First-principles data

[DFT-PBEsol] Al1 Ga2 In1 Sb4 [R3m, rhombohedral], uniaxial [0001] strain of +3%, laterally clamped: computed band gap = 0.00 eV